DFT results

SnGe$_{5}$(001) (space group No. 11), slab thickness 10.1 Å, H-passivated by HISS -> calculated minimum vertical band gap 0.864 eV
PbCdSn3Te5 (space group Cm) by PET-OMat-S (machine-learned potential) -> highest zone-center phonon frequency of the computed cell 104.8 cm⁻¹